| Formula | Symmetry | Functional | Result |
|---|---|---|---|
| tetragonal vanadium(IV) carbonate | I-42d, no. 122 | r2SCAN+U | n-type DOS effective mass 1.2 m₀; 300 K effective density of conduction-band states NC 3.3e+19 cm^-3; energy of the next same-spin conduction band above the lowest conduction band 0.41 eV; hole mass 19 m₀; density-of-states mass md* for holes 16 m₀; effective density of states for holes at room temperature 1.5e+21 cm^-3 |
| orthorhombic CsAuP | Cmce, no. 64 | r2SCAN+rVV10 | electron mass parallel to the a-axis 0.38 m₀; effective mass of electrons along the crystallographic b axis 1.0 m₀; electron effective mass along the c axis 1.1 m₀ |
| cubic ScFeRh2 | Fm-3m, no. 225 | DFT-r2SCAN | Sc 3d PDOS at EF (states/eV/Sc atom) 0.25; Fe 3d PDOS at EF (states/eV/Fe atom) 0.72; Rh 4d PDOS at EF (states/eV/Rh atom) 0.29 |
| monoclinic Ba6O3NF2 | C2/m, no. 12 | DFT-r2SCAN | elastic stiffness constant C11 100 GPa; elastic stiffness constant C12 40.0 GPa; elastic stiffness constant C13 44.9 GPa; elastic stiffness constant C22 102 GPa; elastic stiffness constant C23 44.9 GPa; elastic stiffness constant C33 102 GPa |
| Sc2CrInC | P4/mmm | DFT-r2SCAN | DOS at the Fermi level 0.40 per eV per atom |
| rhombohedral Sn4Te3S | R-3m, no. 166 | r2SCAN+rVV10 | elastic stiffness constant C11 89.0 GPa; elastic stiffness constant C12 24.8 GPa; elastic stiffness constant C13 36.7 GPa; elastic stiffness constant C33 71.4 GPa; elastic stiffness constant C44 50.2 GPa; elastic stiffness constant C14 -21.1 GPa |
| La2Pd3Si | Pmm2 | DFT-r2SCAN | number of electrons in occupied 3p states per Si atom 2.8; DOS-weighted average of E − EF over occupied Si 3p states -2.62 eV |
| LuMn6Ge6 | P6/mmm | DFT-r2SCAN | average QTAIM atomic volume of Lu 13.7 Å3; average QTAIM atomic volume of Mn 11.6 Å3; average QTAIM atomic volume of Ge 17.2 Å3 |
| hexagonal La2NiAs2 | P63/mmc, no. 194 | DFT-r2SCAN | absorptance averaged over the solar spectrum in the opaque limit 59 %; visible light transmittance of a 10 nm film 34 %; bandwidth of hyperbolic dispersion 0.00 eV; avg. Im ε_inter for λ from 800 to 2500 nm 11 |
| tetragonal VRhIr6 | P4/mmm, no. 123 | DFT-r2SCAN | reflectivity for light of wavelength 450 nm 73 %; reflectivity for light of wavelength 550 nm 72 %; reflectivity for light of wavelength 633 nm 71 %; reflectivity for light of wavelength 650 nm 72 % |
| tetragonal MgRu2Si2 | I4/mmm, no. 139 | DFT-r2SCAN | Ru quadrupolar coupling magnitude 96.9 MHz; highest NQR transition frequency for Ru 29.1 MHz; Si-site Vzz 0.26 ×10²¹ V/m²; quadrupole asymmetry parameter for silicon 0.00 |
| orthorhombic Hf3Cu6Ga5 | Immm, no. 71 | DFT-r2SCAN | ⟨q_Bader⟩(Hf) 1.60 e; ⟨q_Bader⟩(Cu) -0.49 e; ⟨q_Bader⟩(Ga) -0.38 e |
| monoclinic C3H9N9O | P21, no. 4 | r2SCAN+rVV10 | ⟨q_Bader⟩(C) 1.81 e; ⟨q_Bader⟩(H) 0.50 e; ⟨q_Bader⟩(O) -1.27 e; ⟨q_Bader⟩(N) -0.96 e |
| cubic PdZn7 | Fm-3m, no. 225 | DFT-r2SCAN | nearest-neighbour Pd–Zn distance 2.70 Å; nearest-neighbour spacing d(Zn–Zn) 2.70 Å |
| monoclinic Tl2LaBiSe4 | P2/m, no. 10 | r2SCAN+rVV10 | electron effective mass m* 0.22 m₀ |
| tetragonal La3As2O7Br | P42/mnm, no. 136 | DFT-r2SCAN | Br quadrupolar coupling magnitude 22.3 MHz; highest NQR transition frequency for Br 11.4 MHz |
| orthorhombic HgPdIr2O6 | Cmmm, no. 65 | DFT-r2SCAN | real part of the dielectric function at 633 nm 11; Im(ε) at 633 nm 6.5 |
| Hf5Fe4Ir | P4/mmm | DFT-r2SCAN | DOS at the Fermi level 0.34 per eV per atom |
| tetragonal Li2TlHgF8 | I-4m2, no. 119 | DFT-HSE06 | computed minimum direct band gap 1.87 eV; computed band gap in the presence of spin-orbit coupling 1.86 eV |
| monoclinic Y5Sc4Mg | P2/m, no. 10 | DFT-r2SCAN | number of electrons outside the atoms per formula unit 0.22 |
| rhombohedral KAg2RhCl6 | R-3, no. 148 | r2SCAN+rVV10 | energy separation ΔE to the next valence band 0.00 eV |
| tetragonal AgCu2SbSe4 | I-42m, no. 121 | DFT-r2SCAN | Sb-site Vzz 0.16 ×10²¹ V/m²; quadrupole asymmetry parameter for antimony 0.00; Sb quadrupolar coupling magnitude 2.16 MHz; highest NQR transition frequency for Sb 0.649 MHz; Se-site Vzz 36.8 ×10²¹ V/m²; quadrupole asymmetry parameter for selenium 0.07 |
| cubic Zr6Ru7Al16 | Fm-3m, no. 225 | DFT-r2SCAN | formation energy -0.70 eV per atom |
| monoclinic Y3BiO3 | C2/m, no. 12 | DFT-r2SCAN | elastic stiffness constant C11 159 GPa; elastic stiffness constant C12 77.9 GPa; elastic stiffness constant C13 62.1 GPa; elastic stiffness constant C22 199 GPa; elastic stiffness constant C23 79.8 GPa; elastic stiffness constant C33 147 GPa |